CdSnS2 (P4/mmm) by vdW-DF-C09 => density of states within about 0.4 eV of the Fermi energy 0.160 states/eV per atom
monoclinic RhPd3Ge4 (Pm), neutral missing germanium atom (site 2 of 4), relative to the pure elements, supercell of 32 atoms by PET-MAD-S 1.6 (machine-learned potential) => defect formation energy 1.28 eV
tetragonal BaFeRhAs2(100) slab (I-4m2), 6.0 Å thick film by DFT (PBEsol) => vacuum work function 3.63 eV
Sn2Ge2Se3Te (Pm), I substituting for Te (3-fold site), 1 in 4 by DFT-LDA (remark: doubtful: it includes the strain energy of another functional's geometry) => ΔE_sub -0.30 eV